Computed values

r2SCAN+SOC predicts that a neutral missing P atom (V_P) (next to 2 Nb and 4 Ta) in orthorhombic TaNbMoP3 (No. 38) (30-atom cell) has a density of states within about 0.4 eV of the Fermi level of 0.388 states/eV per atom. HSE06+D3(BJ) gives orthorhombic Ta2MoVS8 (No. 25) a density of states within about 0.4 eV of the Fermi level of 0.153 states/eV per atom, a spin polarisation near the Fermi level of -2.76 % and a largest spin moment on one atom of 1.485 μB. rVV10 gives a neutral missing Se atom (V_Se) (site 1 of 4) in monoclinic HfSnPt2Se8 (No. 12) (24-atom cell) a density of states within about 0.4 eV of the Fermi level of 0.351 states/eV per atom. DFT-r2SCAN predicts that a Zn substitutional on In (Zn_In) (next to 6 Ag and 2 In) in monoclinic Sr3Ag8In3 (No. 12) (1 in 6) has a density of states within about 0.4 eV of the Fermi level of 0.417 states/eV per atom. DFT-r2SCAN gives a neutral missing Sn atom (V_Sn) (11-fold site) in rhombohedral Ca2Pd3Sn2 (No. 160) (28-atom cell) a density of states within about 0.4 eV of the Fermi level of 0.461 states/eV per atom. HSEsol predicts that Zr3Ta4C7 (P-1) has a density of states within about 0.4 eV of the Fermi level of 0.217 states/eV per atom. SCAN gives a neutral missing Pt atom (V_Pt) in tetragonal BaPtAl6 (No. 123) (32-atom cell) a density of states within about 0.4 eV of the Fermi level of 0.299 states/eV per atom. DFT (LDA) gives Ge substituting for Al in AgAl4 (C2/m) (1 in 24) a density of states within about 0.4 eV of the Fermi level of 0.370 states/eV per atom.